Computed values

The (010) face of orthorhombic Y3Co in #62 was studied in RPBE, where its hydrogen adsorption energy calculated with the RPBE functional equals -0.96 eV, its sulfur adsorption energy calculated with the RPBE functional equals -3.31 eV and its RPBE adsorption energy difference E_ads(H) − E_ads(S) equals 2.34 eV. The (010) surface of YZr3Ir2 in Pmc21 was studied in RPBE, where its hydrogen adsorption energy calculated with the RPBE functional equals -0.78 eV. Within RPBE, the (001) face of tetragonal Al8Ge in #139 is found to have a hydrogen adsorption energy calculated with the RPBE functional of 0.24 eV. Within RPBE, the (103) face of orthorhombic SrMg5Cu2 in #71 is found to have a hydrogen adsorption energy calculated with the RPBE functional of -0.258 eV, a *CO adsorption energy ΔE from RPBE of -0.60 eV and a H adsorption energy minus CO adsorption energy (RPBE) of 0.34 eV. Within RPBE, tetragonal ordered AlSb0.5As0.5 in #122 (remark: +0.59 eV on another face) is found to have a hydrogen adsorption energy calculated with the RPBE functional of 0.85 eV. The (010) face of monoclinic ZnBeGe2N4 in #7 was studied in RPBE, where its hydrogen adsorption energy calculated with the RPBE functional equals -1.44 eV. Within RPBE, the (11-21) face of hexagonal Ni6Si2B in #189 is found to have a hydrogen adsorption energy calculated with the RPBE functional of -0.56 eV. Within RPBE, the (0001) surface of 1T-NiTe2 in P-3m1 is found to have a hydrogen adsorption energy calculated with the RPBE functional of 0.62 eV, a nitrogen adsorption energy calculated with the RPBE functional of 2.54 eV and a RPBE adsorption energy difference E_ads(H) − E_ads(N) of -1.919 eV. The (0001) face of 211 MAX phase Hf2AlC (slab: large) was studied in RPBE, where its hydrogen adsorption energy calculated with the RPBE functional equals -1.32 eV. Within RPBE, the (110) face of tetragonal Ag2HgGeTe4 in #82 (remark: relaxed again to a volume 14% larger than its try's) is found to have a hydrogen adsorption energy calculated with the RPBE functional of 0.60 eV. Within RPBE, the (100) face of monoclinic ZrTaC in #12 is found to have a hydrogen adsorption energy calculated with the RPBE functional of -1.288 eV. Within RPBE, tetragonal W2Si in #140 (slab: large) is found to have a hydrogen adsorption energy calculated with the RPBE functional of -0.75 eV, a *OH adsorption energy ΔE from RPBE of -1.117 eV and a H adsorption energy minus OH adsorption energy (RPBE) of 0.36 eV.